Calculated properties

Task: estimate the ωB97X-D3(BJ) result for the gas-phase protolysis MoO2Cl2 + (CH3)3CNH2 → MoO2((CH3)3CNH)Cl + HCl.
Answer: change in entropy from reactants to products at 298 K and 1 bar -25.0 J/(mol K) and ΔZPE_rxn -12.3 kJ/mol